1. InGaZnO4 (space group P2/m), Fe on Ga's site, Ga and Zn ordered in rows, charge +1, spin 2, about Cs symmetry, nucleus: In with 6 O at 2.13 to 2.33 Å, 3.66 Å from the atom with the most spin, mean of 2 alike: r2SCAN on HSE06 geometries (remark: the sign means little, as η is near 1) quadrupolar coupling constant CQ of ¹¹⁵In 180 MHz
2. cubic indium oxide, Co dopant on an In site (CoIn), charge +1, spin 1/2, on the In site with 6 O at a mean 2.18 Å, about S6 symmetry, nucleus: In with 6 O at 2.14 to 2.23 Å, 6.35 Å from the atom with the most spin, mean of 6 alike: DD-PBE0 on HSE06 geometries quadrupolar coupling constant CQ of ¹¹⁵In -104 MHz, local spin population from Voronoi analysis 0.000 electrons